Simulation summary

Al₄Ga₃CuCa₂ (P4̄m2, tetragonal), neutral Ga vacancy (VGa) (5-fold site), 30-atom cell; PBEsol; density of states within about 0.4 eV of the Fermi energy: 0.335 states/eV per atom
In₆Mg₆Sr (C2/m, monoclinic), neutral Mg vacancy (VMg) (site 3 of 3), 26-atom cell; LDA; density of states within about 0.4 eV of the Fermi energy: 0.436 states/eV per atom